1. the aqueous reaction H2O + SiH(OH)2(GeH3) → SiH(OH)3 + GeH4, undissociated molecules at 1 mol/L in pure water, no explicit solvent: ωB97M-V/C-PCM//B3LYP-D4 (remark: checked against only a few measurements) Gibbs energy of reaction at 25 °C -118.1 kJ/mol
2. clean Ru(0001), reaction phenol → C6H5O* + H* (by C-H scission), cell footprint 1.01 nm²: r²SCAN+rVV10 (remark: not checked against measurements) reaction energy (from the separated reactants to the adsorbed products) -2.63 eV
3. an isolated pair of neutral S and Ba atoms, lowest electronic state found, head-on collision, by centre-of-mass energy: scalar-relativistic CCSD(T) (remark: not checked against measurements) distance of closest approach (at 1 eV) 1.927 Å, distance of closest approach (at 3 eV) 1.850 Å, distance of closest approach (at 10 eV) 1.676 Å, distance of closest approach (at 30 eV) 1.438 Å, distance of closest approach (at 100 eV) 1.142 Å, distance of closest approach (at 300 eV) 0.849 Å
4. the gas-phase dissociation TaO(OMe)⁻ → TaO + OCH3⁻: ωB97M-V//ωB97X-D3(BJ) (remark: not checked against measurements) dissociation energy at 0 K 4.16 eV